Computed values

Calculations on gaseous RuO2 (name: ruthenium dioxide) with B2GP-PLYP-D3(BJ)//ωB97X-D3(BJ) (remark: not checked against measurements; this method's vertical and adiabatic electronic energies are in an impossible order, so at least one is poor) yield an adiabatic ionization energy of 10.09 eV.